Calculated properties

| formula | space group | theory | result |
|---|---|---|---|
| Li3Cr2TiSe6 | C2/m | r2SCAN | nearest neighbours (Cr–Se) 2.56 Å; nearest neighbours (Ti–Se) 2.61 Å; nearest neighbours (Li–Se) 2.69 Å |
| La8AsSe4S3 | R-3m | r2SCAN+rVV10 | nearest neighbours (La–S) 2.93 Å; nearest neighbours (La–As) 2.97 Å; nearest neighbours (La–Se) 3.05 Å |
| Na3Sr3AlAs4 | P63mc | r2SCAN+rVV10 | mean Bader basin volume (Na) 11.5 Å³; mean Bader basin volume (Sr) 20.5 Å³; mean Bader basin volume (Al) 7.7 Å³; mean Bader basin volume (As) 48.5 Å³ |
| CaSnRuO6 (calcium tin ruthenium oxide) | P-31c | HSE06 | theoretical gap of one spin 1.56 eV |
| Ta-Ru-Ga compound TaRu6Ga5 | Cmmm | r2SCAN | states at Fermi level with spin-orbit coupling 0.66 per eV per atom |
| Ti2VIr | Ama2 | r2SCAN | field gradient Vzz (V) 3.19 ×10²¹ V/m²; field gradient's asymmetry (V) 0.43; quadrupole coupling size (V) 4.01 MHz; highest NQR line (V) 0.843 MHz |
| Zr2Ni14Si3 | R-3m | r2SCAN | states at the Fermi level per eV per atom of its element (Zr 4d) 0.62; states at the Fermi level per eV per atom of its element (Ni 3d) 0.70; states at the Fermi level per eV per atom of its element (Si 3p) 0.32 |
| Y6PdAs2Se3 | C2/m | r2SCAN | elastic constant (C44) 68.6 GPa; elastic constant (C55) 33.4 GPa; elastic constant (C66) 33.8 GPa; elastic constant (C15) 11.2 GPa; elastic constant (C25) -7.3 GPa; elastic constant (C35) -7.2 GPa |